DFT results

Compound  Case  Functional  Remark  Transition level below conduction band (+1/-1) [eV]
single Cl-for-O substitution in a low-density model of amorphous InGaZnO4 at 4.75 g/cm³  O site originally coordinated by three Zn at 1.95, 2.00 and 2.05 Å and one In at 2.06 Å  HISS  a learned potential made the glass; not checked against measurements; one site in one model; includes a lasting rearrangement of the glass  0.07